We ran ωB97X-D3(BJ) on gaseous CrO2(OH)(OtBu)⁺ (doublet, cation of: (tert-butoxo)(hydroxo)dioxochromium) (remark: the ion is at best metastable) and found that its q_Hirshfeld(Cr) is 0.87 e, its partial charge (Hirshfeld) per terminal O on the central Cr is -0.20 e, its total Hirshfeld charge on the hydroxido ligand is -0.02 e, its Hirshfeld (stockholder) charge of the t-butoxy moiety is 0.56 e, its Hirshfeld spin population on the Cr atom is -0.07 and its integrated spin density per monoatomic O ligand of the central Cr (Hirshfeld partitioning) is 0.05.